Computed values

AuInSn2 (R3m), (11-20) surface, 6.5 Å film | PBEsol | workfunction: 4.12 eV
GaAl5P3Sb3 (Pmm2), germanium-for-phosphorus substitution (site 2 of 2), on 1 of 6 sublattice sites | r2SCAN+rVV10 (remark: doubtful: it includes the strain energy of another functional's geometry) | energy of substitution: 1.83 eV